Calculated properties

| compound | system | functional | remark | Zn 1s BE shift (initial state only) vs. mean Zn BE of the defect-free film [eV] | initial-state ΔBE(Zn 1s) vs. the same atom without the defect [eV] |
|---|---|---|---|---|---|
| amorphous In-Zn mixed oxide with a molar In-to-Zn ratio of 1:3 | Zn atom (bonded to 4 O; 2.08 Å from the defect) at an O vacancy (charge +2; the missing O was bonded to 1 In and 3 Zn; nearest metals Zn at 2.1 Å, Zn at 2.1 Å, In at 2.5 Å, Zn at 2.8 Å and In at 3.3 Å) | r2SCAN | not checked against measurements; a learned potential made the glass; without the cell's charged background, about 0.2 eV higher per unit of positive charge; with the core hole its sign may differ | 0.60 | 0.25 |
| amorphous In-Zn mixed oxide with a molar In-to-Zn ratio of 1:2 | Zn atom (bonded to 4 O; 3.07 Å from the defect) at interstitial H (charge +1; as a hydroxyl; nearest metals Zn at 2.5 Å, Zn at 2.6 Å, Zn at 2.6 Å, Zn at 2.7 Å and Zn at 2.9 Å) | r2SCAN | not checked against measurements; a learned potential made the glass; without the cell's charged background, about 0.2 eV higher per unit of positive charge; with the core hole its sign may differ | -0.27 | -0.02 |
| amorphous In-Ga-Zn oxide (In:Ga:Zn = 1:1:2) | Zn atom (bonded to 4 O; 3.75 Å from the defect) at an O vacancy with one H 3.4 Å away (charge -1; as H on metal; the missing O was bonded to 1 Ga and 3 Zn; the metals nearest to the vacant site are Zn at 1.5 Å, Ga at 1.6 Å, Zn at 2.8 Å, Zn at 3.3 Å and Zn at 3.4 Å) | r2SCAN | not checked against measurements; a learned potential made the glass; metals trap two of the electrons, and in HSE06 such forms are almost never as stable as charge +1; without the cell's charged background, about 0.2 eV higher per unit of positive charge; with the core hole its sign may differ | 0.24 | 0.23 |
| amorphous Ga-Zn oxide (Ga:Zn = 1:5) | Zn atom (bonded to 4 O; 3.22 Å from the defect) at an O vacancy (charge 0; the missing O was bonded to 1 Ga and 3 Zn; nearest metals Zn at 1.5 Å, Zn at 1.6 Å, Zn at 1.6 Å, Ga at 2.6 Å and Zn at 3.2 Å) | r2SCAN | not checked against measurements; a learned potential made the glass; with the core hole its sign may differ | 0.49 | 0.07 |
| amorphous In-Ga-Zn oxide (In:Ga:Zn = 2:1:3) | Zn atom (bonded to 4 O; 3.44 Å from the defect) at interstitial H (charge +1; as a hydroxyl; nearest metals Ga at 2.5 Å, In at 2.5 Å, Ga at 2.8 Å, Zn at 2.9 Å and In at 2.9 Å) | r2SCAN | not checked against measurements; a learned potential made the glass; without the cell's charged background, about 0.2 eV higher per unit of positive charge; with the core hole its sign may differ | 0.18 | -0.01 |
| a-InGaZnO (In:Ga:Zn = 1:3:2) | Zn atom (with a share of the trapped electrons; neighbours O at 1.98, 2.02 and 2.10 Å; nearest metal Ga at 2.47 Å; 1.61 Å from the defect) at an O vacancy with one H 3.9 Å away (charge -1; as H on metal; the missing O was bonded to 1 Ga and 3 Zn; the metals nearest to the vacant site are Ga at 1.6 Å, Zn at 1.6 Å, Ga at 2.0 Å, Ga at 3.2 Å and Ga at 3.3 Å) | r2SCAN | not checked against measurements; a learned potential made the glass; it may ionize in a larger cell; metals trap two of the electrons, and in HSE06 such forms are almost never as stable as charge +1; without the cell's charged background, about 0.2 eV higher per unit of positive charge; with the core hole its sign may differ | 0.20 | 0.72 |